First-principles data

When the (101) surface of NbSn2 (space group I4/mcm) (4.3 Å film) is calculated with r2SCAN, the surface formation energy is 0.89 J/m^2. When the (11-20) face of zirconium ruthenium aluminum carbide Zr4RuAlC2 (space group P-6m2, no. 187) (6.5 Å film) is calculated with LDA (remark: doubtful: it includes the strain energy of another functional's geometry), the surface formation energy is 2.20 J/m^2. We ran PBEsol on the (100) face of Sr-Ag compound SrAg4 (space group I4/mmm, no. 139) (8.6 Å film) and found that its surface formation energy is 0.80 J/m^2. We ran LDA on the (001) face of Pd-Al compound Pd6Al5 (space group Immm, no. 71) (19.3 Å film) (remark: doubtful: it includes the strain energy of another functional's geometry) and found that its surface formation energy is 1.55 J/m^2.